Calculated properties

compound & symmetry & system & method & remark & result & experimental value \\
\hline
IrNi & P4/mmm & - & r2SCAN meta-GGA & - & mean density of states in a window of roughly ±0.2 eV centred on EF 1.022 states/eV per atom; average electron speed at the Fermi level 4.336 10⁵ m/s & - \\
MgZnSn & P63/mmc & - & r2SCAN+SOC & - & volume per atom 20.4 Å³/atom & - \\
Ba2AuP & Fm-3m & -1.5% equibiaxial strain in (111) & HISS+SOC & - & calculated minimum direct band gap 1.332 eV & - \\
silver aluminum disulfide & R-3m & - & DFT (PBEsol) & - & lowest q = 0 optical phonon frequency ν_opt (minus sign if imaginary) 67.89 1/cm; average high-frequency dielectric constant 7.324; n_avg (long-wavelength limit, mean over directions) 2.706; birefringence (ne − no) 0.255 & AgAlS2 (chalcopyrite, I-42d): refractive index = 2.3 \\
sodium zirconium chloride & R-3 & - & DFT-LDA & - & bulk elastic modulus 21 GPa & - \\
SrMgGa4 & P6/mmm & - & r2SCAN meta-GGA & - & ρ(300 K) 27.4 μΩ cm & - \\
VNi & Pm-3m & - & DFT-LDA & - & net magnetic moment μ 0.00 μ_B/atom & - \\
8H-silicon carbide & - & -0.5% equibiaxial strain in (0001) & r2SCAN meta-GGA & - & lowest q = 0 optical phonon frequency ν_opt (minus sign if imaginary) 115.2 1/cm; average lattice thermal conductivity at 300 K 372.3 W/mK; lattice thermal conductivity perpendicular to the c axis at 300 K 416.0 W/mK; κL along the c axis at 300 K 284.9 W/mK; lattice thermal conductivity (κxx + κyy + κzz)/3 at 300 K with one isotope per element 423.5 W/mK & SiC (6H, P63mc): thermal conductivity = 4.9 W/(cm K), or 490 W/(m K) (single crystal, in the basal plane, 300 K, n-type, N impurity 1e17 per cm3, longitudinal heat flow); unstrained SiC (4H, P63mc): thermal conductivity = 345 W/(m K) (single crystal, along c, 300 K, semi-insulating); unstrained SiC (α, P63mc): thermal conductivity = 490 W/(m K) (300 K) \\
CsScS2 & P63/mmc & under uniaxial strain of -3% in the [1-100] direction & HSE06 hybrid DFT & - & calculated bandgap energy 2.47 eV & - \\
Sc2Te2O6ClF & Pm & - & r2SCAN meta-GGA & - & harmonic average of the effective mass of holes over crystal directions 3.195 m₀ & - \\
Ga2S2Se & Imm2 & - & DFT (PBEsol) & without LO-TO splitting & highest optical phonon frequency at Γ 334 1/cm & - \\
YPd2Al & P63/mmc & - & DFT (PBEsol) & - & mean density of states in a window of roughly ±0.2 eV centred on EF 0.560 states/eV per atom & - \\
YRuZn & P-6m2 & - & r2SCAN+SOC & - & mean density of states in a window of roughly ±0.2 eV centred on EF 0.376 states/eV per atom; average electron speed at the Fermi level 5.747 10⁵ m/s & - \\
Rb2NaTlI4 & P2/m & - & DFT (PBEsol) & - & E_form -1.34 eV per atom & - \\
ilmenite-type ZnTiO3 & R-3 & +2.4% biaxial strain in the (0001) plane, other dimensions held & SG4 & without LO-TO splitting & highest optical phonon frequency at Γ 650 1/cm & - \\
Al5P2As3 & I-4m2 & +2% equibiaxial strain in (110) & r2SCAN meta-GGA & without LO-TO splitting & highest optical phonon frequency at Γ 444 1/cm & - \\
IrGe & P63/mmc & - & MS1 & - & mean density of states in a window of roughly ±0.2 eV centred on EF 0.347 states/eV per atom; average electron speed at the Fermi level 8.669 10⁵ m/s & - \\
AgSb2 & P-3m1 & - & HSE06 hybrid DFT & - & E_form 0.12 eV per atom & - \\
KLiMgSe2 & I-4m2 & - & r2SCAN0 & - & calculated bandgap energy 4.45 eV & - \\
RuNi3 & I4/mmm & - & HSE06 hybrid DFT & - & stiffness matrix element C33 359.2 GPa; stiffness matrix element C44 160.0 GPa; ν_VRH 0.305; speed of sound (longitudinal, polycrystalline) 6.253 km s⁻¹; vt (polycrystal) 3.309 km s⁻¹; θD from the mean sound velocity 493.1 K & - \\
Ga5PAsSb3 & R3m & -0.8% equibiaxial strain in (10-10) & r2SCAN meta-GGA & - & lowest q = 0 optical phonon frequency ν_opt (minus sign if imaginary) 37.13 1/cm & - \\
ZnCo3Al2 & P4/mmm & - & r2SCAN meta-GGA & - & E_form -0.34 eV per atom & - \\
MgRuO4 & Pnc2 & +0.8% equibiaxial strain in (001) & r2SCAN-L & - & mean density of states in a window of roughly ±0.4 eV centred on EF 0.660 states/eV per atom; strain energy per atom 0.836 meV/atom; ⟨σ∥⟩ (tension positive) 1.807 GPa & - \\
GaAlO2 & R-3m & under uniaxial strain of +1.2% in the [1-100] direction & r2SCAN meta-GGA & - & volume per atom 10.4 Å³/atom & - \\